Calculated properties

SevenNet-0 (machine-learned potential) predicts that ordered Ta0.5Nb0.5C in #164 (remark: without LO-TO splitting) has an ω_max(Γ) of 572 cm-1.
PBEsol predicts that Ga3BAs4 in P-43m has a VRH shear modulus G of 52.49 GPa, a Hill-averaged Young's modulus of 129.6 GPa, a maximum phonon frequency at Γ (simulation cell) of 525.5 cm-1, an excess enthalpy over a mechanical mixture of F-43m GaAs and F-43m BAs of 108.7 meV atom⁻¹, a VRH Poisson's ratio of 0.235 and a Vickers hardness (empirical model) of 7.925 GPa.
PBE gives AlMoRu2 in #123 an electronic density of states near the Fermi level (within about 0.2 eV) of 0.680 states/eV per atom and an average electron speed at the Fermi level of 3.675 10⁵ m/s.
PBEsol predicts that rock-salt YS in Fm-3m (remark: doubtful) has an electron-phonon coupling constant λ of 0.603.